crystal; symmetry; case; theory; remark; result
sp²-bonded a-BN; -; reaction B-N + HCl → B-Cl + H-N of one molecule with one B-N bond, one bond chosen for a low-lying TS, d(B–N) = 1.44 Å, ∠B–N–B = 106° and 112° from this bond, 3 N on the attacked B, 3 B on the leaving N; rev-vdW-DF2 on r2SCAN+rVV10 geometries; "barely checked against measurements; the glass is a bond-switching model; probably about 0.2 eV too low, to judge by coupled cluster on molecules; the highest of 2 saddles; next to no barrier is left with zero-point energy"; activation barrier (from the molecule's lowest state beside the bond) 0.03 eV
F replacing one Se atom in isolated 1L puckered GeSe; -; -; dielectric-dependent range-separated hybrid r2SCAN; such values missed their lab check; "transition level above valence band (+1/0) 1.08 eV; transition level below conduction band (+1/0) 1.57 eV; transition level relative to the vacuum level (+1/0) -4.43 eV"
Nb2N; #162; vacancy-mediated migration of vanadium, substitutional on the Nb site, paired with a Nb vacancy, chemical potentials limited by the elemental phases or spontaneous vacancy formation, competing compounds neglected; r2SCAN meta-GGA; "this method missed its lab check; diffusion in real samples may be far faster"; "activation energy of diffusion with equilibrium vacancies (Nb-rich) 5.76 eV; activation energy of diffusion with equilibrium vacancies (N-rich) 4.18 eV"
SiH(NMe2)3 adsorbed on bare hexagonal La2O3(0001); -; coverage 0.83 per nm², intact; r2SCAN+rVV10; -; "deformation energy of the surface 0.96 eV; deformation energy of the adsorbate 3.62 eV; interaction energy of the deformed adsorbate and surface -5.93 eV; nonlocal dispersion term of the adsorption energy -0.76 eV"
4H-SiC; -; defect pair of carbon-site chlorine and a fluorine interstitial (Cl_C–F_i), C(h) site, total magnetization 1 μ_B (q = +1) and 0 μ_B (q = 0); r2SCAN meta-GGA; "depends on the cell's size; such energies were too low in their lab check"; "vertical emission energy if radiative (electron capture at charge +1) 0.28 eV; vertical photoionization energy (electron release from charge 0) 0.88 eV; vertical emission energy if radiative (hole capture at charge 0) 1.73 eV; vertical photoionization energy (hole release from charge +1) 2.33 eV"
GaSe-type Ga2SeTe homobilayer with Se-terminated inner faces and Te-terminated outer faces in AbbA BaaB stacking, Ga pairs in the middle of each layer; -; site letters run upward through the stack, cations lowercase and anions uppercase; HSE06 on r2SCAN+rVV10 geometries; not checked against measurements; calculated band gap 1.87 eV
amorphous In-Ga-Zn-O (In:Ga:Zn = 1:3:2); -; "O atom (neighbours Ga at 1.86 Å (which has 4 O), Ga at 1.92 Å (4 O), Ga at 1.95 Å (3 O); 2.98 Å from the defect) at an O vacancy (charge 0; the missing O was bonded to 2 Ga and 1 Zn; nearest metals Ga at 1.6 Å, Ga at 1.7 Å, Zn at 1.8 Å, Ga at 3.7 Å and Zn at 3.9 Å)"; r2SCAN with half a core hole; "such values missed their lab check; a learned potential made the glass"; "shift of the onset of the O K-edge absorption (relative to the same atom without the defect) -0.80 eV; shift of the centroid of the O K-edge absorption (relative to the same atom without the defect) -0.08 eV"
bismuth at the Σ11 (332)[1-10] symmetric tilt boundary of body-centered cubic Mo; -; solute swapped for a Mo atom 2.5 Å from the plane of the boundary, one per 0.93 nm² of boundary area; r2SCAN meta-GGA; this method missed its lab check; segregation energy from a substitutional site in bulk Mo (negative if bound) -1.16 eV
β-Si3N4(0001) slab capped with 6.0 NH2/nm² and 6.0 NH/nm²; -; "etch step (*N)2HfF2 + HF(g) + H2O(g) → (*N)HfF3 + *NH + H2O(g) (HF breaking the Hf-N back bond, with H2O as the proton's relay; once the site has reacted with 1 HF; Hf in place of the reacting Si atom; the site also has a dative bond to *NH; the site also has a dative bond to *NH2), in-plane cell area of 1.50 nm²"; HSE06-D3(BJ)//r2SCAN+rVV10; "not checked against measurements; other bonds change too"; reaction energy (from the separated reactants to the separated products, at the best site found) -1.34 eV
gas-phase reaction TiCl4 + CH3SH → Ti(CH3S)Cl3 + HCl; -; -; transition-state theory with Eckart tunneling on CCSD(T)//ωB97X-D3(BJ); "the same calculation in ωB97M-V missed its lab check on rates; its basis overbinds saddles with such heavy atoms, so the barrier is probably too low"; "log10 of the rate constant in cm³ molecule⁻¹ s⁻¹ (100 °C, high-pressure limit) -25.1; log10 of the rate constant in cm³ molecule⁻¹ s⁻¹ (200 °C, high-pressure limit) -22.7; log10 of the rate constant in cm³ molecule⁻¹ s⁻¹ (300 °C, high-pressure limit) -21.1; log10 of the rate constant in cm³ molecule⁻¹ s⁻¹ (400 °C, high-pressure limit) -19.9"
am-Ga2O3; -; "Ga atom (bonded to 6 O; 3.93 Å from the defect) at an O vacancy (charge 0; the missing O was bonded to 3 Ga; nearest metals Ga at 1.6 Å, Ga at 1.8 Å, Ga at 2.1 Å, Ga at 3.1 Å and Ga at 3.3 Å)"; LAK on r2SCAN geometries; "such values missed their lab check; a learned potential made the glass"; quadrupole coupling C_Q of ⁷¹Ga 11.4 MHz
initially clean diamond(100)-(2×1) with symmetric dimers after adsorption of 4.0 Cl atoms per nm²; -; removal of one surface atom as CCl(g), cell area 1.01 nm²; r2SCAN+rVV10; "not checked against measurements; an upper bound; its electronic state is in doubt; r2SCAN+rVV10's magnetism here may be an artefact"; removal energy (at the easiest site found, with any ligands taken from the surface) 8.40 eV
amorphous In-Ga mixed oxide with a molar In-to-Ga ratio of 2:1; -; "O atom (bonded to 3 In and 1 Ga; 2.75 Å from the defect) at an O vacancy holding two H (charge 0; as two H on metals; the missing O was bonded to 4 In; nearest metals In at 2.2 Å, In at 2.2 Å, In at 2.3 Å, In at 2.4 Å and Ga at 3.7 Å)"; r2SCAN meta-GGA; "not checked against measurements; a learned potential made the glass; with the core hole its sign may differ"; "initial-state O 1s binding-energy shift (relative to its element's mean in the defect-free film) -0.29 eV; initial-state O 1s binding-energy shift (relative to the same atom without the defect) -0.08 eV"
(2×1) Ge(100) with one bromine atom chemisorbed on each atom of the surface dimers; -; etch step (*Ge)2(*GeBr)GeBr + H2O(g) → (*Ge)2(*GeBr)Ge(OH) + HBr(g) (H2O replacing Br), in-plane cell area of 1.28 nm²; HSE06-D3(BJ)//r2SCAN+rVV10 with a ωB97M-V cluster correction; not checked against measurements; "adsorption energy before reaction (negative if bound) -0.46 eV; reaction energy (from the separated reactants to the separated products) 0.78 eV; reaction energy (from the separated reactants to the adsorbed products, before desorption) 0.50 eV; desorption energy of the gaseous product 0.27 eV"
hydroxylated HfO2 (monoclinic) (-111), 2.3 terminal + 2.3 bridging OH/nm^2; -; reaction O-H* + Ru(EtCp)2 → O-Ru(EtCp)* + EtCpH (first ligand exchange), surface supercell of 1.31 nm²; ωB97M-V//r2SCAN+rVV10; "r2SCAN+rVV10 missed its lab check on barriers; the path ends above the lowest product, and the step's own rise may be far lower; the reference surface relaxed to a lower form"; overall barrier (largest rise from any state to a later one, desorption included) 3.21 eV
InGaZnO4; -; recoiling O atom, layered, Ga/Zn-ordered structure, axes b < a < c, bonded to 1 Ga and 3 In, 182-atom cell at 0 K, kicked along [1 -0.25 -0.31], 65° from pointing at a bonded neighbour, on a line that passes 0.7 Å from the O atom 4.5 Å ahead, one trajectory after a recoil of 13.1 eV; PBEsol on r2SCAN geometries; "not checked against measurements; may be off, as a trajectory didn't conserve energy well; may depend on the k-points and the cell's size"; potential energy over the perfect crystal's (at the trajectory's highest frame) 8.70 eV
amorphous In-Zn mixed oxide with a molar In-to-Zn ratio of 1:2; -; "O atom (bonded to 4 Zn; 3.71 Å from the defect) at an O vacancy holding two H (charge +2; as one H on metal and a hydroxyl; the missing O was bonded to 2 In and 1 Zn; nearest metals Zn at 1.9 Å, In at 2.0 Å, In at 2.0 Å, In at 3.2 Å and Zn at 3.9 Å)"; LAK on r2SCAN geometries; "such values missed their lab check; a learned potential made the glass"; quadrupole coupling C_Q of ¹⁷O 2.04 MHz
the product complex of the gas-phase silylation Ni(CH2CHCH2)Cp + SiHCl3 → Ni(SiCl3)Cp + CH3CHCH2; -; singlet; r2SCAN-D4//ωB97X-D3(BJ); not checked against measurements; enthalpy at 298 K relative to the separated reactants -107.8 kJ/mol
interstitial Na atom in the vicinity of the SiO2/Si3N4 interface; -; 4.8 Å into the amorphous Si3N4 from interface 2, bonded to 1 H + 3 N at charge +1; r2SCAN meta-GGA; "one site in one model; shallow levels aren't counted"; stable charge across the gap of amorphous Si3N4 1 e
bare (001) surface of C54-TiSi2; -; "C atom (bonded to H, 2 C and Zr; one of 5 alike) of intact adsorbed ZrCp(NMe2)3, adsorbate coverage of 0.64 per nm²"; PBEsol ΔSCF on r2SCAN+rVV10 geometries; "not checked against measurements; the thin slab distorts; the surface is metastable, as it has a lower form; at best metastable, as a reacted form is lower; a charge-transfer final state, so the main line may lie higher"; core-level C 1s binding-energy shift (relative to C bonded to H, 2 C and Zr in gaseous ZrCp(NMe2)3, after adding the adsorbate-free surface's work function) -0.78 eV
HfSiO4; #141; defect pair of silicon-site phosphorus and hafnium-site titanium (P_Si–Ti_Hf), charge -3, spin 1, about C1 symmetry, nucleus: Si with 4 O at 1.60 to 1.63 Å, 3.49 Å from the atom with the most spin; DD-PBE0 on HSE06 geometries; the isotropic part lacks core polarization; "isotropic ²⁹Si hyperfine coupling a -4.50 MHz; axial ²⁹Si hyperfine coupling b (A∥ = a + 2b) -0.41 MHz"
cluster of 4 Zn atoms on α-cristobalite SiO2(101) terminated by 2.4 OSi(CH3)3 and 2.4 OH groups per square nanometer; -; most stable configuration found, no reaction with the surface; rev-vdW-DF2; "the same calculation in r2SCAN+rVV10 missed its lab check; an atom lies within the surface; may include a change of the surface itself; includes the cost of raising sunken adatoms to the surface"; energy to detach one atom as an isolated adatom 0.24 eV
zinc-blende Si0.5Ge0.5; #216; defect pair of germanium-site phosphorus and a germanium vacancy defect (P_Ge–Vac_Ge), ordered alloy, total magnetic moment 0 μB for q = +1 and 1 μB for q = 0, metastable configuration for q = 0; HSE06 hybrid DFT; the same atoms are lower as another defect; "transition level above valence band (+1/0) 0.15 eV; transition level below conduction band (+1/0) 0.94 eV"
wurtzite AlN; #186; defect pair of aluminum-site calcium and aluminum-site hafnium (Ca_Al–Hf_Al), charge -1, spin 1/2, about C1 symmetry, nucleus: Hf with 5 N at 2.01 to 2.89 Å, part of the defect and with the most spin; PBEsol on HSE06 geometries; "hardly checked against measurements for such a metal; the orbital term is left out, and may be large; the isotropic part lacks core polarization"; "isotropic ¹⁷⁷Hf hyperfine coupling a 125 MHz; axial ¹⁷⁷Hf hyperfine coupling b (A∥ = a + 2b) 17.6 MHz"
the aqueous cleavage of the Ge-O bond of GeH2(GeH3)-OH (a cluster model of germanium) by acid hydrolysis with H3O⁺; -; 3 further explicit waters, etchant at 1 mol/L, associative path; ωB97M-V/SMD//B3LYP-D4; this method missed its lab check; "electronic energy of the reactant complex relative to the separated reactants -44.3 kJ/mol; electronic energy of the intermediate relative to the separated reactants (adduct) -44.4 kJ/mol; electronic energy of the product complex relative to the separated reactants -44.5 kJ/mol"
ZrO2 (Pca2₁) doped with Sn at 6.25% of the cation sublattice; -; Zr30Sn2O64 SQS supercell, one configuration, matched to the polar phase's (001) plane at -2% biaxial strain, own lowest-energy orientation; GGA-PBEsol; not checked against measurements; "shortest edge of the pseudocubic cell 4.947 Å; middle edge of the pseudocubic cell 5.158 Å; longest edge of the pseudocubic cell 5.282 Å"
a shorted capacitor of polar (Pca21) Hf0.5Zr0.5O2 (001) between Ta-ended TaN(111) electrodes; -; 8 cation planes thick, ordered alloy, rock-salt TaN strained to fit the film, abrupt single-domain model, polarization counted from cubic fluorite, with 1/2 O removed for each outermost cation at its top interface, polarized away from the top interface; LDA on r2SCAN+rVV10 geometries; "not checked against measurements; an electrode reconstructed; an electrode reconstructed in the reference capacitor; includes any change in the interface's reconstruction"; energy change from the stoichiometric interface (relative to O2 at 0 K, uncorrected) 5.38 eV per O removed
Al6Re; #63; Re-rich by 0.2 at.%; PBEsol + transition-state theory with r2SCAN vibrations; "the same calculation in r2SCAN missed its lab check on diffusion in compounds; a lower path may exist"; "Arrhenius activation energy at 300 °C of the net-transport (not tracer) diffusivity of Al (along c) 1.41 eV; log10 of the net-transport (not tracer) diffusivity of Al in cm²/s at 100 °C (along c) -21.7; log10 of the net-transport (not tracer) diffusivity of Al in cm²/s at 300 °C (along c) -15.1; log10 of the net-transport (not tracer) diffusivity of Al in cm²/s at 400 °C (along c) -13.2"
bilayer of H-WSTe (S-W-Te from the bottom) on H-WSTe (Te-W-S from the bottom) in AbA BcB stacking; -; site letters run upward through the stack, cations lowercase and anions uppercase; optB86b-vdW; not checked against measurements; "electrostatic potential step (vacuum above minus below) -82.4 mV; interlayer shear mode of rigid layers 15.4 cm-1; interlayer breathing mode of rigid layers 26.5 cm-1; splitting of the top two valence bands at K 83 meV; mean electrostatic potential at the upper layer's atoms minus the lower's -81.9 mV"
the aqueous cleavage of the Si-O bond of Si(OSi(OH)3)2F-OSi(OH)3 (a cluster model of SiO2) by OH⁻; -; 3 further explicit waters, etchant at 1 mol/L, associative path; LC-ωPBE-D3(BJ)/SMD//B3LYP-D4; "this method missed its lab check; no saddle was found, so a constrained structure stands in for it"; Gibbs energy of the first transition state relative to the separated reactants (Si-O forms, 25 °C) 9.6 kJ/mol
excess hydrogen atom in a-W36Si14N50; -; avg. over cells, w/o ZPE; r2SCAN meta-GGA; "not checked against measurements; a site's energy may be too low, if the glass itself settled; for H in metallic glasses such barriers are mostly above the measured ones; a learned potential made the glass"; activation energy of diffusion 1.76 eV
amorphous In-Zn mixed oxide with a molar In-to-Zn ratio of 1:5; -; "Zn atom (neighbours O at 1.91, 1.95 and 1.99 Å; H at 1.71 Å; nearest metal Zn at 2.82 Å; 1.71 Å from the defect) at an O vacancy holding two H (charge 0; as two H on metals; the missing O was bonded to 4 Zn; nearest metals Zn at 1.7 Å, Zn at 2.0 Å, Zn at 2.1 Å, Zn at 2.6 Å and In at 3.1 Å)"; HSE06 ΔSCF on r2SCAN geometries; "not checked against measurements; a learned potential made the glass"; core-level Zn 2p binding-energy shift (relative to its element's mean in the defect-free film) 0.19 eV